{"compound": "Pb3Sn2S4Se", "space_group": "R3m", "method": "HSE06", "calculated bandgap energy [eV]": 0.3}
{"compound": "SrAl2Te4", "space_group": "I422", "system": "-2.25% biaxial strain in the (001) plane", "method": "PBEsol", "calculated bandgap energy [eV]": 1.3}
{"compound": "K4H2ClBr", "space_group": "P2/m", "system": "at 4 GPa", "method": "PBEsol", "calculated bandgap energy [eV]": 3.9}
{"compound": "cesium rubidium selenide Cs3Rb5Se4", "space_group": "Pm", "method": "LDA", "calculated bandgap energy [eV]": 1.4}
{"compound": "CrB4", "space_group": "Immm", "system": "+1.6% uniaxial strain along [100]", "method": "HSE06", "calculated bandgap energy [eV]": 0.0}
{"compound": "hafnium titanium sulfide Hf5TiS6", "space_group": "P-62m", "method": "HSE06", "calculated bandgap energy [eV]": 0.0}
{"compound": "BaAlGaSiSe6", "space_group": "P1", "method": "DSH", "calculated bandgap energy [eV]": 3.7}
{"compound": "2H-tungsten(IV) selenide", "system": "+3% shear strain between [11-20] and [0001]", "experiment": "unstrained WSe2 (P63/mmc): band gap = 1.2 eV (indirect)", "method": "LDA (VWN)", "calculated bandgap energy [eV]": 0.9}
{"compound": "Ag4Cl3Br", "space_group": "I-42m", "system": "+1.5% uniaxial strain along [001]", "method": "HSE06", "calculated bandgap energy [eV]": 2.6}
{"compound": "beryllium cadmium zinc sulfide BeCdZn2S4", "space_group": "R3m", "system": "+3% biaxial strain in the (0001) plane, other dimensions held", "method": "HSE06", "calculated bandgap energy [eV]": 2.8}
{"compound": "Fr2AsCl5", "space_group": "I4mm", "system": "+1.5% biaxial strain in the (001) plane", "method": "HSE06", "calculated bandgap energy [eV]": 4.3}
{"compound": "NS2O", "space_group": "P-1", "system": "at 6 GPa", "method": "r²SCAN", "calculated bandgap energy [eV]": 1.6}
{"compound": "Mo5Nb3 intermetallic", "space_group": "P4/mmm", "method": "WC", "calculated bandgap energy [eV]": 0.0}
{"compound": "barium yttrium lutetium oxide Ba4Y3LuO10", "space_group": "Cm", "system": "-3% biaxial strain in the (010) plane", "method": "HSE06", "calculated bandgap energy [eV]": 4.0}
{"compound": "BaPdHgGa", "space_group": "R3m", "method": "HSE06", "calculated bandgap energy [eV]": 0.0}
{"compound": "zirconium aluminum gallium carbide Zr6Al2GaC3", "space_group": "C2/m", "method": "r2SCAN+SOC", "calculated bandgap energy [eV]": 0.0}